DFT results

Sb$_4$TeSe$_3$Br$_4$ [P3m1] by MACE-MPA-0+D3(BJ) (machine-learned potential) -> ΔH$_f$ -0.54 eV/atom
W3Cr2 [P4/mmm], (101) surface, 11.9 Å film by HSEsol (remark: doubtful: it includes the strain energy of another functional's geometry) -> γ$_{surf}$ 3.48 J/m2
Ga2Al6As5Sb3 [Cm], neutral As vacancy (site 3 of 5), 32-atom cell by hybrid DFT (HSE06) -> calculated energy of the lowest unoccupied state relative to the highest occupied state 0.000 eV
Ag$_2$GeS$_3$ [Cm], Re-on-Ge substitution, 1 in 6 by DFT (r2SCAN) -> lattice parameter a 7.051 Å, b 11.77 Å, c-axis length 6.468 Å, average bond length at the dopant site (4 nearest neighbors) 2.234 Å, volume change per atom -0.027 %
Ga4AlAsSb4 [Cm], (010) surface, 4.3 Å film by hybrid DFT (HSE06) -> ionization energy 5.35 eV
FeSeS [P2$_1$3], (001) slab, 5.5 Å film by TASK -> ionization energy 4.84 eV
Ba$_3$LaFe$_2$O$_9$ [P-3m1], neutral O vacancy (5-fold site), 30-atom cell by N12 -> DOS within ~0.4 eV of E$_F$ 0.347 states/eV per atom, spin polarization near the Fermi level -86.90 %, net magnetic moment of the simulation cell (spin only) 10 μ_B, maximum atom-resolved spin moment 2.613 μ_B
InAsS$_3$ [Immm] by SevenNet-l3i5 (machine-learned potential) -> ΔH$_f$ -0.03 eV/atom